First-principles data

compound  system  theory  remark  E_seg,min (from a substitutional site in bulk RuAl, negative if bound) [eV]
Ti_Al at the Σ3 (112)[1-10] STGB in CsCl-type RuAl  one solute atom per 0.87 nm²  DFT-PBEsol  not checked against measurements  -0.13